Formula; Space group; Case; Functional; Result
CaSbIO7; Imma, #74; element: Sb; r²SCAN+rVV10, harmonic; "r2SCAN wavenumber of the lowest Γ-point optical phonon (negative when imaginary) 84 1/cm; r2SCAN wavenumber of the highest optical mode at Γ excluding the non-analytical term 849 1/cm; lowest wavenumber of the cell-doubling phonons calculated with r2SCAN (negative if imaginary) -3 1/cm; r²SCAN maximum phonon frequency ω_max 893 1/cm"
ZrBeB; Imma; -; r²SCAN+rVV10; net spin moment 0.0 μB/atom